Computed values

crystal; system; method; remark; areal density of contacts from the film's Pb to the electrode's Pt [per nm²]; shortest length of contacts from the film's Pb to the electrode's Pt [Å]; mean length of contacts from the film's Pb to the electrode's Pt [Å]
short-circuited Pt/PbZr0.5Ti0.5O3/Pt heterostructure (tetragonal P4mm film, all layers (001)-oriented); 16 cation planes thick, ending in (Zr,Ti)O2 below and PbO above, ordered alloy, fcc Pt strained to fit the film, abrupt single-domain model, polarized toward the top interface, at the interface that the polarization points toward; r2SCAN+rVV10; not checked against measurements; 6.3; 2.66; 2.66